Computed values

CoSi$_2$(111) without adsorbates, its outer trilayer consisting of one Co plane between two Si planes, surface Co atom (bonded to 7 Si, and to Mo of the adsorbate; 0.5 Å below the adsorbate-free surface's top heavy atom) beside intact adsorbed MoO2Cl2, θ = 0.91 nm⁻²
functional: r2SCAN ΔSCF on r2SCAN+rVV10 geometries
remark: its lab check passed, but had no case like this; partly dissociated, with a bond stretched by over 18%
Co 2p3/2 relative binding energy (substrate line set to zero): -0.09 eV
initial-state contribution to the Co 2p3/2 core-level shift relative to the substrate peak: 0.16 eV
Co 2p3/2 XPS shift due to final-state effects, measured from the substrate's own peak: -0.25 eV

H/Co(0001) (1 ML, fcc hollow), surface Co atom (bonded to 3 H and 9 Co; level with the surface's top heavy atom; one of 16 alike)
functional: RPBE ΔSCF on r2SCAN+rVV10 geometries
remark: about the mean of a spin-split line
Co 2p3/2 relative binding energy (substrate line set to zero): -0.04 eV